A surface Ti atom (bonded to 6 O; 1.5 Å below the adsorbate-free surface's top heavy atom) beside intact adsorbed SiHCl3 on hydroxylated anatase TiO2(001), with 4.7 terminal OH per nm² (coverage 0.78 per nm²) was studied in HSE06 ΔSCF on r2SCAN+rVV10 geometries (remark: its lab check passed, but had no case like this; the real surface's full reconstruction is left out; less sure for a transition metal in a compound), where its ΔBE(Ti 2p3/2) vs. the substrate peak equals -0.21 eV.
Within TASK, an undercoordinated Si site (one dangling bond, three bonds to Si) occupied by B instead of Si near the interface between a film of Si₂N₂O and its Si(001) substrate (1.0 Å into the Si from interface 2) (remark: one site in one model; shallow levels aren't counted) is found to have an equilibrium charge state at E_F = E_VBM of Si of 0.00 e and a q at E_F = E_CBM of Si of -1 e.
An O atom (bonded to 1 In and 2 Ga; 3.16 Å from the defect) (the lower in shift of 2 such) at interstitial H (charge +1; as a hydroxyl; nearest metals Ga at 2.5 Å, In at 2.9 Å, In at 2.9 Å, Ga at 3.0 Å and Ga at 3.2 Å) in amorphous In-Ga-O with In:Ga = 1:2 was studied in r2SCAN (remark: not checked against measurements; a learned potential made the glass; the structure isn't a minimum in HSE06; without the cell's charged background, about 0.2 eV higher per unit of positive charge; with the core hole its sign may differ), where its ΔE_B(O 1s, initial state) with respect to the pristine-film O average equals 0.23 eV and its ΔE_B(O 1s, initial state) with respect to the same site in the defect-free cell equals 0.04 eV.
Within PBE0-D3(BJ)/SMD//B3LYP-D4, the aqueous cleavage of the Si-C bond of Si(OH)3-C6H5 (a cluster model of a low-k film, as made or after a plasma) by HF (3 further explicit waters, etchant at 1 mol/L, direct path with no adduct) (remark: this method missed its lab check) is found to have a largest free energy barrier at 25 °C measured from the reactants or any preceding minimum of 124.7 kJ/mol and a log10 of the Eyring rate constant per bond (s⁻¹) at 25 °C and 1 M etchant of -9.0.
Within r2SCAN+rVV10, one N2 molecule in MgSiO₃ in the amorphous state (remark: not checked against measurements; a learned potential made the glass; in some cells a lower path may be missing, or the top is approximate, as no saddle converged, or counted from a lower form of the glass, or one of the path's saddles is unconfirmed, so the barrier may be too low) is found to have an activation energy for permeation, from the gas phase to the top of the easiest path through the glass (median of 5 cells) of 2.99 eV, a ZPVE-corrected permeation energy barrier (top of the easiest percolation path through the glass, free gas taken as zero, median over 5 cells) of 3.07 eV, a median E_a for diffusion (highest transition state on the easiest route through the glass vs. the most stable site, n = 5 cells) of 3.18 eV and a ZPE-corrected diffusion barrier (highest point on the lowest-barrier path through the glass, relative to the most stable site, median of 5 cells) of 3.21 eV.
Within RPBE//rev-vdW-DF2, the reaction Ni(iPr-dad)* → Ni(CH3CH(CH2)NCHCHNCH(CH3)CH3)* + H* on Al-terminated NiAl(100) (iPr-dad: 1,4-diisopropyl-1,4-diazabutadiene) is found to have an activation energy (E_a) relative to the adsorbed reactant state of 1.37 eV.
V on Hf's site in monoclinic HfO2 (P21/c) (charge +1) was studied in PBEsol (partly with r2SCAN force constants) + T-matrix (remark: not checked against measurements; the defect's scattering is probably a little low; a charged defect's resonance can depend on the cell's size; the host's anharmonic force constants fit less well than usual), where its lowest-lying phonon scattering resonance frequency, phase-shift derived, sharp or broad equals 6.3 THz.
the sublimation Ti2(C8H14NO2)2(OiPr)6(s) → Ti2(C8H14NO2)2(OiPr)6(g) (C8H14NO2 has SMILES COCCN=C(C)C=C(C)[O-]) (molecular crystal, space group P-1, 1 formula unit per primitive cell, hypothetical packing copied from the Zr analogue) was studied in PBE0-D4//rev-vdW-DF2 (remark: the same calculation in rev-vdW-DF2 missed its lab check on differences between like compounds), where its ΔE_sub (static, no vibrations) equals 147.9 kJ/mol, its enthalpy of sublimation at 298 K equals 145.8 kJ/mol and its D4 dispersion correction to the static sublimation energy equals 196.6 kJ/mol.